reaction Ni(CO)* → Ni* + CO* on Ni/Si-terminated NiSi(010) (axes b < a < c) by r2SCAN+rVV10//rev-vdW-DF2 (remark: the same calculation in rev-vdW-DF2 missed its lab check; the surface itself rearranges; no saddle was found on the path) => energy of the proposed path's top above the adsorbed reactant 0.54 eV
the reaction MoO2(acac)2* → MoO(acac)2* + O* on Mo(110) precovered with 14.3 Al per nm², 1.75 nm² cell, acac: acetylacetonate by RPBE//rev-vdW-DF2 (remark: no saddle, as the path falls straight to the products; the top lies below the separated reactants or products) => energy of the proposed path's top above the adsorbed reactant -0.14 eV, energy of the proposed path's top relative to the gas-phase reactant -2.33 eV
dissociation step O2(a) → 2 O(a) over Ir(211) with an adlayer of 1.8 CH2CHCH2 per nm², surface cell area 1.09 nm² by rev-vdW-DF2 (remark: this method missed its lab check on clean surfaces' barriers; no saddle was found on the path) => energy of the proposed path's top above the adsorbed reactant 0.00 eV, energy of the proposed path's top above the separately adsorbed products 2.45 eV